Compound, Space group, Functional, Remark, Result
C11H20Cl3NO3, P21, r²SCAN+rVV10, -, principal component of the electric field gradient at the nitrogen site 2.24 ×10²¹ V/m²; nitrogen electric field gradient (EFG) asymmetry parameter 0.90; magnitude of e²qQ/h at the N site 1.11 MHz; N NQR frequency ν_NQR (highest line) 1.08 MHz
La8Ir5Pt, I-4, DFT-r2SCAN, -, theoretical band gap with SOC 0.00 eV
Sr4WN4Cl2, P21/m, DFT-r2SCAN, -, theoretical minimum direct band gap 2.69 eV; theoretical band gap with SOC 2.69 eV
Mn3AlB4, Pmmm, DFT-r2SCAN, "metallic, and in good metals electrons carry most of the heat", B/G 1.06; longitudinal sound velocity 7.91 km/s; transverse wave speed c_T 5.10 km/s; average sound velocity 5.60 km/s; Debye temperature θ_D 804 K; minimum lattice contribution to the thermal conductivity 2.3 W/(m·K)